When RuH adsorbed on Al/Ru-terminated RuAl(110) is calculated with rev-vdW-DF2, the shortest bond from adsorbate Ru to surface Ru is 2.34 Å, the nearest-neighbour Ru_ads–Al_surf distance is 2.50 Å and the adsorbate Ru–H bond length is 1.64 Å.